At the r²SCAN level, a (010)-oriented surface of iridium ditelluride (IrTe2) (space group C2/m, No. 12) (8.0 Å thick film) (remark: doubtful: it includes the strain energy of another functional's geometry) shows a γ_surf of 1.01 J/m2. Experimentally, Co (β (HCP), P63/mmc) has a mean surface energy of 2.1 J/m². At the GGA-PBE level, a (0001)-oriented surface of hcp cobalt (9.9 Å thick film) (remark: doubtful: it includes the strain energy of another functional's geometry) shows a γ_surf of 2.14 J/m2. According to PBE+D3(BJ), VSnSe4 (space group P2/m, No. 10) has a density of states N(E) averaged over approximately EF ± 0.4 eV of 0.548 states/eV per atom and a maximum local spin moment of 0.996 Bohr magnetons. According to GGA-PBEsol, a (100)-oriented surface of orthorhombic ruthenium diboride (14.2 Å thick film) has an E_vac − EF of 5.13 eV. At the MACE-MPA-0 (machine-learned potential) level, Co2Cu3 (space group Immm, No. 71) shows a lowest optical phonon frequency at Γ (imaginary shown as negative) of 101.4 1/cm. According to GGA-PBEsol, a neutral vacancy on the S sublattice (V_S) in orthorhombic indium monosulfide (In-rich case, periodic cell with 32 atoms) has a defect formation enthalpy ΔHf of 1.18 eV. According to HSE06, neutral antisite Se on the W sublattice (Se_W) (next to 6 Se) in tungsten sulfoselenide (WSeS) (space group P-6m2, No. 187) (cell size N_atoms = 24) (remark: doubtful) has a total magnetization of the cell of 0.500 Bohr magnetons and a maximum local spin moment of 0.264 Bohr magnetons. As measured, ZnO (P63mc) has a band gap of 3.2 eV (bulk). According to HSE06@PBE, wurtzite zinc oxide has a calculated largest spacing between adjacent energy levels near the Fermi level of 2.457 eV and a calculated HOMO-LUMO gap of 2.457 eV. According to PBE+D3(BJ), SnPt2Se6 (space group R-3, No. 148) (remark: doubtful: the cell and its end members may not have kept one structure) has a mixing enthalpy with respect to P-3m1 PtSe2 and P-3m1 SnSe2 of -15.44 meV per atom. In experiments on bulk SiO2 (quartz, P3121), the band gap is 9.0 eV (approximate). At the PBE+D3(BJ) level, a (0001)-oriented surface of alpha-quartz silica (9.1 Å thick film) shows a calculated band-gap energy of 3.75 eV. At the PET-OMat-S (machine-learned potential) level, an isolated sheet of Pt3TeS2Se3 shows a heat of formation of -0.37 eV per atom. At the GGA-PBEsol level, Ta2W4C3N3 (space group Cm, No. 8) shows a heat of formation of -0.60 eV per atom. According to revTPSS, MnFeSb (space group P-62m, No. 189) has a calculated band-gap energy of 0.00 eV. At the SevenNet-0 (machine-learned potential) level, a (10-10)-oriented surface of Ta2NbC3 (space group P-3m1, No. 164) (8.2 Å thick film) shows a γ_surf of 3.12 J/m2. According to GGA-PBEsol, YRu3B2 (space group P6/mmm, No. 191) has a density of states N(E) averaged over approximately EF ± 0.4 eV of 0.665 states/eV per atom. At the GGA-PBEsol level, a (100)-oriented surface of CaBe2Ge2-type LaIr2Si2 (6.3 Å thick film) shows a mean NN distance of 2.517 Å, a geometric slab thickness excluding atomic radii of 4.339 Å and a shortest interatomic distance of 2.338 Å. At the PBE+D3(BJ) level, a (0001)-oriented surface of potassium oxide (K2O) (space group P-3, No. 147) (9.1 Å thick film) (remark: doubtful: it includes the strain energy of another functional's geometry) shows a γ_surf of 0.32 J/m2. At the PET-OMAD-S (machine-learned potential) level, Li2ZrRh4Bi (space group R-3m, No. 166) shows a K0 of 146 GPa. According to LDA, the (100) surface of Ti2Ni2GeSi (space group Pmn21) (5.5 Å film) has a mean NN distance of 2.352 Å, a geometric slab thickness excluding atomic radii of 4.165 Å and a shortest interatomic distance of 2.218 Å. At the GGA-PBE level, a (11-20)-oriented surface of tungsten phosphide (WP) (space group P-6m2, No. 187) (8.0 Å thick film) shows a density of states N(E) averaged over approximately EF ± 0.2 eV of 0.758 states/eV per atom. According to GGA-PBE, a (11-20)-oriented surface of Cd3HgZnTe5 (space group R3m, No. 160) (4.6 Å thick film) has an ionization energy of 5.36 eV. At the GGA-PBEsol level, a neutral vacancy on the Si sublattice (V_Si) (site 1 of 5) in SnSi5C6 (space group P3m1, No. 156) (cell size N_atoms = 48) shows a calculated HOMO-LUMO gap of 0.000 eV. At the GGA-PBEsol level, Ca2TiMn2O8 (space group C2/m, No. 12) shows a K0 of 143 GPa. According to r²SCAN, MgGeTi2O6 (space group R3, No. 146) (remark: doubtful: it includes the strain energy of another functional's geometry) has a heat of formation of -2.72 eV per atom.